First-principles data

Compound; Symmetry; System; Method; Remark; Result
tetragonal gallium aluminum antimonide (Ga2AlSb3); I-4m2, #119; Sb vacancy defect, site 2c at 0 0.5 0.25; HSE; further charges may be stable; "transition level above valence band (+1/-1) 0.47 eV; transition level below conduction band (+1/-1) 0.71 eV"
orthorhombic potassium copper niobium selenide (KCu2NbSe4); Ama2, #40; Mg-on-Cu substitution, site 4a at 0 0 0.26; DD-RSH-CAM; -; "transition level above valence band (+1/0) 1.72 eV; transition level below conduction band (+1/0) 1.01 eV; transition level above valence band (0/-1) 2.13 eV; transition level below conduction band (0/-1) 0.60 eV"
cubic BAs; F-43m; Be on B's site next to C on As's site; HSE; -; "transition level above valence band (-1/-2) 0.46 eV; transition level below conduction band (-1/-2) 1.36 eV"
rhombohedral potassium silver arsenide (K3Ag3As2); R-3m, #166; interstitial H; DD-RSH-CAM; -; "transition level above valence band (+1/-1) 1.57 eV; transition level below conduction band (+1/-1) 0.47 eV"
rock-salt lead monoselenide; -; Pb-on-Se antisite; HSE; -; "transition level above valence band (+1/0) 0.36 eV; transition level below conduction band (+1/0) 0.36 eV; transition level above valence band (0/-2) 0.50 eV; transition level below conduction band (0/-2) 0.22 eV"
rhombohedral calcium yttrium zirconium oxide (CaY2ZrO6); R3, #146; Ca vacancy defect; r²SCAN with HSE06 band edges; further charges may be stable; "transition level above valence band (+3/+2) 0.91 eV; transition level below conduction band (+3/+2) 5.33 eV"
monoclinic Sb2Se3 (antimony(III) selenide); C2/m, #12; Fe-on-Sb substitution, site 4i at 0.3 0 0.86; HSE; -; "transition level above valence band (0/-1) 0.01 eV; transition level below conduction band (0/-1) 0.82 eV"
Ba2NH; R-3m; S on N's site; r²SCAN with HSE06 band edges; further charges may be stable; "transition level above valence band (+1/0) 1.98 eV; transition level below conduction band (+1/0) 0.00 eV"
cubic ordered In0.75Al0.25P; P-43m, #215; native In interstitial; HSE; -; "transition level above valence band (+3/+2) 1.03 eV; transition level below conduction band (+3/+2) 0.98 eV; transition level above valence band (+2/+1) 1.40 eV; transition level below conduction band (+2/+1) 0.60 eV"
orthorhombic GaNOZn; Pca2_1, #29; N vacancy defect; DD-RSH-CAM; further charges may be stable; "transition level above valence band (+3/+1) 1.21 eV; transition level below conduction band (+3/+1) 2.21 eV; transition level above valence band (+1/0) 3.39 eV; transition level below conduction band (+1/0) 0.03 eV"
WO3; P21/c; O vacancy, site 4e at 0.25 0.18 0.49; r²SCAN with HSE06 band edges; further charges may be stable; transition level above valence band (+1/0) 3.07 eV
rhombohedral LiSbF6 (lithium antimony hexafluoride); R-3, #148; interstitial H; DD-RSH-CAM; -; "transition level above valence band (+1/0) 9.68 eV; transition level below conduction band (+1/0) 2.96 eV; transition level above valence band (0/-1) 9.74 eV; transition level below conduction band (0/-1) 2.90 eV"
triclinic Cu2S3SeSnZn; P1, #1; N-on-S substitution, site 1a at 0.11 0.65 0.74; HSE; further charges may be stable; "transition level above valence band (0/-1) 0.30 eV; transition level below conduction band (0/-1) 0.86 eV"
3R-tungsten(IV) sulfide; R3m, #160; F-on-S substitution, site 3a at 0 0 0.42; HSE; -; "transition level above valence band (+1/0) 0.73 eV; transition level below conduction band (+1/0) 0.88 eV; transition level above valence band (0/-1) 1.31 eV; transition level below conduction band (0/-1) 0.30 eV"
orthorhombic ordered In0.2Al0.8Sb; Imm2, #44; Sb-on-In antisite; DD-RSH-CAM; -; "transition level above valence band (-1/-2) 1.52 eV; transition level below conduction band (-1/-2) 0.11 eV"
tetragonal beryllium cadmium tin arsenide (BeCdSn2As4); I-4, #82; Ni-on-Sn substitution, site 2d at 0 0.5 0.75; HSE; -; "transition level above valence band (0/-1) 0.27 eV; transition level below conduction band (0/-1) 0.57 eV; transition level above valence band (-1/-2) 0.56 eV; transition level below conduction band (-1/-2) 0.28 eV"
m-hafnium dioxide; -; native O interstitial complexed with a Nb-on-Hf substitution; r²SCAN; Nb_Hf–O_i(+1) is lower with its parts further apart; "transition level above valence band (+2/+1) 0.23 eV; transition level above valence band (+1/-1) 1.26 eV"
IrSb2; P21/c; N on Sb's site, site 4e at 0.16 0.64 0.32; HSE; further charges may be stable; "transition level above valence band (+2/+1) 0.08 eV; transition level below conduction band (+2/+1) 0.68 eV; transition level above valence band (+1/0) 0.25 eV; transition level below conduction band (+1/0) 0.51 eV; transition level above valence band (0/-2) 0.58 eV; transition level below conduction band (0/-2) 0.18 eV"
monoclinic hafnium tin oxide (Hf3SnO8); P2, #3; Nb-on-Hf substitution, site 1a at 0 0 0; r²SCAN with HSE06 band edges; further charges may be stable; "transition level above valence band (+1/0) 4.33 eV; transition level below conduction band (+1/0) 1.17 eV"
triclinic bismuth tantalum oxide (Bi3TaO7); P-1, #2; native Ta interstitial; r²SCAN with HSE06 band edges; further charges may be stable; "transition level above valence band (+5/+3) 2.28 eV; transition level below conduction band (+5/+3) 1.44 eV; transition level above valence band (+3/+1) 2.66 eV; transition level below conduction band (+3/+1) 1.07 eV"
rhombohedral lanthanum aluminum oxide; -; N-on-O substitution complexed with a N-on-O substitution; PBE0; -; "transition level above valence band (+4/+3) 1.48 eV; transition level above valence band (+3/+2) 2.11 eV; transition level above valence band (+2/+1) 2.68 eV; transition level above valence band (+1/0) 2.86 eV; transition level above valence band (0/-2) 2.97 eV"
cubic ordered In0.875Al0.125P; F-43m, #216; native In interstitial; r²SCAN+rVV10 with HSE06 band edges; further charges may be stable; "transition level above valence band (+3/+2) 0.81 eV; transition level below conduction band (+3/+2) 0.89 eV; transition level above valence band (+2/+1) 1.17 eV; transition level below conduction band (+2/+1) 0.53 eV; transition level above valence band (+1/0) 1.69 eV; transition level below conduction band (+1/0) 0.01 eV"
tetragonal Ag2AlBS4; I-4, #82; B vacancy defect; HSE; further charges may be stable; "transition level above valence band (+1/-1) 0.99 eV; transition level below conduction band (+1/-1) 2.24 eV; transition level above valence band (-1/-3) 1.62 eV; transition level below conduction band (-1/-3) 1.61 eV"
hexagonal potassium sodium gallium antimonide (K6Na3GaSb4); P6_3/mmc, #194; Ga-on-Na antisite; HSE; further charges may be stable; "transition level above valence band (+2/0) 0.66 eV; transition level below conduction band (+2/0) 0.72 eV"
orthorhombic InS (indium(II) sulfide); Pnnm, #58; Cl-on-S substitution; HSE; further charges may be stable; "transition level above valence band (+1/-1) 2.10 eV; transition level below conduction band (+1/-1) 0.10 eV"
LiBO2; I-42d; interstitial B; r²SCAN with HSE06 band edges; further charges may be stable; "transition level above valence band (-2/-3) 8.00 eV; transition level below conduction band (-2/-3) 1.21 eV"
orthorhombic B4CaS7; Pmn2_1, #31; native B interstitial; r²SCAN with HSE06 band edges; further charges may be stable; "transition level above valence band (+3/+2) 0.77 eV; transition level below conduction band (+3/+2) 3.00 eV; transition level above valence band (+2/+1) 1.82 eV; transition level below conduction band (+2/+1) 1.95 eV; transition level above valence band (+1/-1) 2.13 eV; transition level below conduction band (+1/-1) 1.64 eV"
CaBi2Ta2O9; Cmc21; Mn on Ta's site; r²SCAN with HSE06 band edges; further charges may be stable; transition level above valence band (+1/0) 0.71 eV
CuAu-I-type GaSb0.5As0.5; -; O-on-Sb substitution; HSE; -; "transition level above valence band (+1/-1) 0.17 eV; transition level below conduction band (+1/-1) 0.49 eV"
beta-potassium bismuth disulfide; -; Bi vacancy defect; HSE; further charges may be stable; transition level above valence band (+3/+1) 0.79 eV
chalcopyrite As2BeGe; -; Li-on-Be substitution; DD-RSH-CAM; -; "transition level above valence band (0/-1) 0.04 eV; transition level below conduction band (0/-1) 1.26 eV"
diamond-cubic germanium; Fd-3m, #227; interstitial Ti; r²SCAN with HSE06 band edges; -; "transition level above valence band (+2/+1) 0.12 eV; transition level below conduction band (+2/+1) 0.64 eV"